DFT results

At the HSE06 hybrid DFT level, RbLaO2 [R-3m, no. 166] shows a computed E_gap of 4.83 eV.
At the HSE06 hybrid DFT level, Ga3AlBAs5 [R3m, no. 160] shows a computed E_gap of 0.81 eV.